- ordered Ga<sub>2</sub>Se<sub>0.5</sub>Te<sub>2.5</sub> in R-3m, constrained to the Sb<sub>4</sub>SeTe<sub>5</sub> lattice: optB88-vdW density of states N(E) averaged over approximately E<sub>F</sub> ± 0.2 eV 0.716 states/eV per atom
- ordered NbTiGe<sub>0.5</sub>Si<sub>0.5</sub> in P4mm: DFT-HSE06 density of states N(E) averaged over approximately E<sub>F</sub> ± 0.2 eV 0.424 states/eV per atom
- Al<sub>2</sub>CuTi in Imm2, constrained to the CoCuAl<sub>2</sub> lattice: GAM (remark: doubtful: it relaxed to a cell whose proportions differ from the given one's by over 8%) density of states N(E) averaged over approximately E<sub>F</sub> ± 0.2 eV 0.786 states/eV per atom, mean Fermi speed 3.695 10⁵ m/s, free-carrier plasma energy averaged over all directions 5.232 eV, directionally averaged resistivity–mean free path product 7.715 10⁻¹⁶ Ω m²
- Ag<sub>3</sub>Pd<sub>2</sub> in C2/m: DFT-PBEsol density of states N(E) averaged over approximately E<sub>F</sub> ± 0.2 eV 0.309 states/eV per atom, isotropic shear modulus μ (Hill approximation) 49.02 GPa, polycrystalline Young's modulus (Hill) 132.6 GPa, Poisson's ratio (Voigt–Reuss–Hill average) 0.352, polycrystalline P-wave velocity 4.355 km/s, v<sub>t</sub> (polycrystal) 2.079 km/s
- TiNb<sub>2</sub>SiC<sub>4</sub> in P3m1, +1.6% uniaxial strain parallel to [11-20]: DFT-PBEsol density of states N(E) averaged over approximately E<sub>F</sub> ± 0.2 eV 0.369 states/eV per atom, strain energy 0.962 meV per atom, uniaxial stress σ (positive in tension) 1.369 GPa
- ordered Hf<sub>0.5</sub>Zr<sub>0.5</sub>VSi in I4mm: DFT-HSE06 density of states N(E) averaged over approximately E<sub>F</sub> ± 0.2 eV 0.360 states/eV per atom, isotropic shear modulus μ (Hill approximation) 78.50 GPa, polycrystalline Young's modulus (Hill) 204.2 GPa, C<sub>11</sub> 216.9 GPa, C<sub>12</sub> 191.9 GPa, C<sub>13</sub> 90.43 GPa
- Cu2ZrP2 in P-3m1, +1.5% uniaxial strain along [0001]: DFT (LDA) density of states N(E) averaged over approximately E<sub>F</sub> ± 0.2 eV 0.149 states/eV per atom, strain energy 2.151 meV per atom, uniaxial stress σ (positive in tension) 2.976 GPa
- RuNbVTa in P4mm, constrained to the TaVMoRu lattice: HSEsol density of states N(E) averaged over approximately E<sub>F</sub> ± 0.2 eV 0.414 states/eV per atom, mean Fermi speed 5.708 10⁵ m/s
- ZrW2SSe5 in P3m1: MS-PBEl density of states N(E) averaged over approximately E<sub>F</sub> ± 0.2 eV 0.308 states/eV per atom
- SnNi<sub>3</sub>La<sub>2</sub> in P-6m2, constrained to the La<sub>2</sub>Ni<sub>3</sub>Ge lattice: DFT-PBEsol density of states N(E) averaged over approximately E<sub>F</sub> ± 0.2 eV 0.742 states/eV per atom, free-carrier plasma energy averaged over all directions 3.335 eV, bare in-plane plasma frequency ω<sub>p</sub>,ab 3.605 eV, c-axis Drude plasma frequency 2.716 eV, directionally averaged resistivity–mean free path product 16.81 10⁻¹⁶ Ω m², ρ<sub>0λ</sub> within the basal plane 14.10 10⁻¹⁶ Ω m²
- AuNaSe<sub>2</sub> in C2/m: WC density of states N(E) averaged over approximately E<sub>F</sub> ± 0.2 eV 0.130 states/eV per atom
- ScTiN in P-6m2: HSE12s density of states N(E) averaged over approximately E<sub>F</sub> ± 0.2 eV 0.281 states/eV per atom, isotropic shear modulus μ (Hill approximation) 97.61 GPa, polycrystalline Young's modulus (Hill) 238.9 GPa, C<sub>11</sub> 340.5 GPa, C<sub>12</sub> 90.38 GPa, C<sub>13</sub> 37.46 GPa
- β-Ni<sub>4</sub>Mo, +1.5% isotropic strain within the (001) plane: AM05 density of states N(E) averaged over approximately E<sub>F</sub> ± 0.2 eV 1.014 states/eV per atom
- GaCoIrSc in F-43m: vdW-DF3-opt1 density of states N(E) averaged over approximately E<sub>F</sub> ± 0.2 eV 0.268 states/eV per atom, mean Fermi speed 3.184 10⁵ m/s
- Ti3RuAg4 in P4/mmm: AM05 density of states N(E) averaged over approximately E<sub>F</sub> ± 0.2 eV 0.848 states/eV per atom, spin polarization near the Fermi level 3.65 %, maximum site-projected spin moment 0.553 Bohr magnetons
- Cu<sub>4</sub>WHf in F-43m: PBEsol+SOC density of states N(E) averaged over approximately E<sub>F</sub> ± 0.2 eV 1.365 states/eV per atom, maximum site-projected spin moment 0.001 Bohr magnetons